Simulation summary

amorphous In-Ga mixed oxide with a molar In-to-Ga ratio of 1:2, Ga atom (with a share of the trapped electrons; neighbours O at 1.84, 1.89 and 1.94 Å; nearest metal In at 2.55 Å; 1.39 Å from the defect) at an O vacancy (charge 0; the missing O was bonded to 2 In and 1 Ga; nearest metals Ga at 1.4 Å, In at 2.1 Å, In at 2.5 Å, Ga at 2.9 Å and Ga at 3.3 Å); r2SCAN (remark: not checked against measurements; a learned potential made the glass; with the core hole its sign may differ); initial-state Ga 1s core-level binding energy shift relative to the Ga average in the defect-free film: -0.06 eV; initial-state chemical shift of the Ga 1s XPS binding energy from the same atom's defect-free value: 0.21 eV